DFT results

formula & symmetry & case & functional & remark & hydrostatic strain-induced shift in formation energy for charge state q = 0 at ΔV/V = -1.5% [meV] & hydrostatic strain-induced shift in formation energy for charge state q = 0 at ΔV/V = +1.5% [meV] & formation energy at -2% (001) biaxial strain relative to the unstrained crystal, q = 0 [meV] & formation energy at +2% (001) biaxial strain relative to the unstrained crystal, q = 0 [meV] & E_form(ε = -1%) − E_form(ε = 0), uniaxial σ ∥ [100], q = 0, lowest-energy orientation [meV] & E_form(ε = +1%) − E_form(ε = 0), uniaxial σ ∥ [100], q = 0, lowest-energy orientation [meV] \\
\hline
α-quartz SiO2 & P3221 & Tc on Si's site, in its lowest form at each charge & HSE06 hybrid DFT & the spin is unsure; the supercell may bias an open shell's anisotropy; not checked against measurements & 38 & -36 & 42 & -33 & 4 & -12 \\